| Compound | Symmetry | Theory | Mean atomic volume [A^3/atom] |
|---|---|---|---|
| osmium tetraphosphide | C2221 | DFT (PBEsol) | 15.4 |
| Pb2SnS3 | Immm | DFT-LDA | 24.1 |
| KNa2H3F6 | C2/m | DFT (r2SCAN) | 13.1 |
| LiMg3Sc4Pt4 | P-1 | PET-MAD-S 1.6 (machine-learned potential) | 18.2 |
| Mg2AuIn | Cmmm | vdW-DF3-opt1 | 19.6 |
| CaMg2AsBi | P3m1 | DFT (PBEsol) | 26.1 |
| BaCoNiP2 | I-4m2 | vdW-DF2 | 20.0 |
| V2AsC | P63/mmc | r2SCAN+rVV10 | 11.7 |